DFT results

With SevenNet-0 (machine-learned potential), we obtain for YScAu2O6 in P2/m (remark: without LO-TO splitting) a maximum zone-center phonon frequency (no LO-TO splitting) of 696 cm^-1.

With r²SCAN, we obtain for Al2Ti3Zr3Si in P-62m a ΔE_f of -0.52 eV atom⁻¹.